{"compound": "L12 Pt3Cu", "space_group": "Pm-3m", "method": "r2SCAN+SOC", "remark": "doubtful", "average DOS within approximately ±0.4 eV of the Fermi level [states/eV per atom]": 0.825}
{"compound": "TaMo3Se7Te", "space_group": "P3m1", "method": "optB88-vdW", "average DOS within approximately ±0.4 eV of the Fermi level [states/eV per atom]": 0.261}
{"compound": "Ta5Nb3Pt2", "space_group": "Amm2", "method": "PBEsol", "average DOS within approximately ±0.4 eV of the Fermi level [states/eV per atom]": 1.022, "shear modulus (VRH average) [GPa]": 56.60, "VRH Young's modulus [GPa]": 156.1, "largest normal-mode wavenumber at the simulation cell's Brillouin-zone center [1/cm]": 222.9, "E_mix (ref. Ta4Pt and Nb4Pt, both Fmmm) [meV per atom]": 1.315, "Voigt-Reuss-Hill Poisson ratio ν_VRH": 0.379}
{"compound": "SnGe3", "space_group": "Cm", "method": "PBEsol", "average DOS within approximately ±0.4 eV of the Fermi level [states/eV per atom]": 0.090}
{"compound": "Ta3W6NbCo2", "space_group": "Immm", "method": "rVV10", "average DOS within approximately ±0.4 eV of the Fermi level [states/eV per atom]": 0.770, "spin polarisation near the Fermi level [%]": 2.16, "largest local spin magnetic moment μ_spin [μ_B]": 1.188}
{"compound": "La3YLu2Se3S3", "space_group": "Cm", "method": "PBEsol", "average DOS within approximately ±0.4 eV of the Fermi level [states/eV per atom]": 0.456, "shear modulus (VRH average) [GPa]": 43.06, "VRH Young's modulus [GPa]": 111.1, "largest normal-mode wavenumber at the simulation cell's Brillouin-zone center [1/cm]": 300.9, "E_mix (ref. LaYSeS and LaLuSeS, both R3m) [meV per atom]": 1.250, "Voigt-Reuss-Hill Poisson ratio ν_VRH": 0.290}
{"compound": "V4TeSe", "space_group": "Imma", "method": "r2SCAN+D3(BJ)", "average DOS within approximately ±0.4 eV of the Fermi level [states/eV per atom]": 0.769, "largest normal-mode wavenumber at the simulation cell's Brillouin-zone center [1/cm]": 331.3, "E_mix (ref. V2Se and V2Te, both P4/nmm) [meV per atom]": 1.307}
{"compound": "Sn4Ge7Pb", "space_group": "P3m1", "method": "PBEsol", "average DOS within approximately ±0.4 eV of the Fermi level [states/eV per atom]": 0.178, "shear modulus (VRH average) [GPa]": 26.23, "VRH Young's modulus [GPa]": 67.22, "c11 [GPa]": 85.11, "c12 [GPa]": 38.07, "c13 [GPa]": 26.48}
{"compound": "Ti2RuSi2", "space_group": "C2/m", "method": "HISS", "average DOS within approximately ±0.4 eV of the Fermi level [states/eV per atom]": 0.483}
{"compound": "Ag2BrCl3", "space_group": "Pm", "method": "PBEsol+D3(BJ)", "average DOS within approximately ±0.4 eV of the Fermi level [states/eV per atom]": 0.652}
{"compound": "Mg6NiPtPd4", "space_group": "I4/mmm", "system": "ε_[001] = +1.6%, uniaxial", "method": "r2SCAN+SOC", "average DOS within approximately ±0.4 eV of the Fermi level [states/eV per atom]": 0.284}
{"compound": "Co2NiCu3Zn3Al3", "space_group": "Cmm2", "method": "r2SCAN+rVV10", "average DOS within approximately ±0.4 eV of the Fermi level [states/eV per atom]": 0.300, "spin polarisation near the Fermi level [%]": -1.39, "largest local spin magnetic moment μ_spin [μ_B]": 1.126, "E_mix (ref. NiCuZnAl and CoCuZnAl, both P4mm) [meV per atom]": -7.387}
{"compound": "MnFeInGa", "space_group": "Pmmm", "method": "PBEsol", "average DOS within approximately ±0.4 eV of the Fermi level [states/eV per atom]": 0.778, "spin polarisation near the Fermi level [%]": -44.76, "largest normal-mode wavenumber at the simulation cell's Brillouin-zone center [1/cm]": 270.3, "largest local spin magnetic moment μ_spin [μ_B]": 2.794, "E_mix (ref. MnFeGa2 and MnFeIn2, both P4/mmm) [meV per atom]": 55.91}
{"compound": "GdIr2Si2", "space_group": "I4/mmm", "system": "(001) in-plane biaxial strain of -1%", "method": "HSE06", "average DOS within approximately ±0.4 eV of the Fermi level [states/eV per atom]": 0.245, "largest local spin magnetic moment μ_spin [μ_B]": 7.146, "total energy per atom referenced to zero strain [meV per atom]": 4.491, "average of the two in-plane principal stresses (tension taken as positive) [GPa]": -4.405}
{"compound": "TaS", "space_group": "P63/mmc", "method": "HSE06", "average DOS within approximately ±0.4 eV of the Fermi level [states/eV per atom]": 0.459, "largest normal-mode wavenumber at the simulation cell's Brillouin-zone center [1/cm]": 386.9}
{"compound": "WHf3Se8", "space_group": "P-6m2", "system": "in the WHf3S8 lattice", "method": "rSCAN", "average DOS within approximately ±0.4 eV of the Fermi level [states/eV per atom]": 0.191}
{"compound": "Ca3AgIn2", "space_group": "P4/mmm", "method": "PBEsol", "average DOS within approximately ±0.4 eV of the Fermi level [states/eV per atom]": 0.531}
{"compound": "In2Ge2Te7", "space_group": "Fd-3m", "method": "LDA", "average DOS within approximately ±0.4 eV of the Fermi level [states/eV per atom]": 0.867}
{"compound": "NiAs-type AlAs", "space_group": "P63/mmc", "method": "AM05", "remark": "doubtful", "average DOS within approximately ±0.4 eV of the Fermi level [states/eV per atom]": 0.279}
{"compound": "MnIn4", "space_group": "Im-3m", "method": "LDA", "average DOS within approximately ±0.4 eV of the Fermi level [states/eV per atom]": 0.455, "largest local spin magnetic moment μ_spin [μ_B]": 1.908}
{"compound": "NbRhNi4", "space_group": "F-43m", "method": "HISS", "average DOS within approximately ±0.4 eV of the Fermi level [states/eV per atom]": 0.582}
{"compound": "LaRh2Zn3", "space_group": "P6/mmm", "method": "HSE06", "average DOS within approximately ±0.4 eV of the Fermi level [states/eV per atom]": 0.396}
{"compound": "Ni8Al3B", "space_group": "P422", "method": "MS1", "average DOS within approximately ±0.4 eV of the Fermi level [states/eV per atom]": 0.698}
{"compound": "Nb5Re", "space_group": "P4/mmm", "method": "r2SCAN+rVV10", "average DOS within approximately ±0.4 eV of the Fermi level [states/eV per atom]": 0.875}
{"compound": "Rh3Cu6InSn2", "space_group": "C2/m", "method": "HSE06", "average DOS within approximately ±0.4 eV of the Fermi level [states/eV per atom]": 0.324, "E_mix (ref. RhCu2In and RhCu2Sn, both P4/mmm) [meV per atom]": -5.916}
{"compound": "AuPdSb", "space_group": "P213", "method": "BLYP", "remark": "doubtful", "average DOS within approximately ±0.4 eV of the Fermi level [states/eV per atom]": 0.423}
{"compound": "HfPt4Se9Te", "space_group": "P3m1", "system": "(0001) in-plane biaxial strain of +2.4%", "method": "rVV10", "average DOS within approximately ±0.4 eV of the Fermi level [states/eV per atom]": 0.308, "total energy per atom referenced to zero strain [meV per atom]": 11.47, "average of the two in-plane principal stresses (tension taken as positive) [GPa]": 3.197}
{"compound": "Y2NO", "space_group": "C2/m", "method": "r2SCAN", "average DOS within approximately ±0.4 eV of the Fermi level [states/eV per atom]": 0.249}
{"compound": "Hf3Ti3Mo2Ga4", "space_group": "C2/m", "method": "BEEF-vdW", "average DOS within approximately ±0.4 eV of the Fermi level [states/eV per atom]": 0.544, "E_mix (ref. Ti3MoGa2 and Hf3MoGa2, both Cmmm) [meV per atom]": 29.42}
{"compound": "ZnCu3O4", "space_group": "Pm-3m", "method": "vdW-DF-C09", "average DOS within approximately ±0.4 eV of the Fermi level [states/eV per atom]": 0.536, "largest normal-mode wavenumber at the simulation cell's Brillouin-zone center [1/cm]": 483.4}
{"compound": "Mg6IrRh2Cu3", "space_group": "C2/m", "system": "under an applied pressure of 12 GPa", "method": "PBEsol", "average DOS within approximately ±0.4 eV of the Fermi level [states/eV per atom]": 0.311}
{"compound": "Pd6Cu2AgZn3", "space_group": "P-1", "method": "SG4", "average DOS within approximately ±0.4 eV of the Fermi level [states/eV per atom]": 0.456, "E_mix (ref. Pd2CuZn and Pd2AgZn, both C2/m) [meV per atom]": 4.667}